Computed values

r2SCAN run on Rh-site Mn at the coincidence interface of RhAl(110) on O-terminated α-quartz SiO2(0001), solute coverage 1 atom per 1.25 nm², 10:6 coincidence cell, 0° rotation, SiO2 strained 0.9% and -1.1% (remark: not checked against measurements; an idealized interface, with no sites tried inside the SiO2; the partner has distorted) finished: segregation energy at the most stable site, relative to a substitutional site in bulk RhAl (negative = favorable segregation) = -3.51 eV
r2SCAN run on P substituting for Al at the Σ5 (310)[001] symmetric tilt grain boundary in CsCl-type RhAl, substituting on the most open Al site, one solute atom per 0.84 nm² (remark: not checked against measurements) finished: solute binding energy relative to a substitutional site in bulk RhAl, negative if bound = -0.89 eV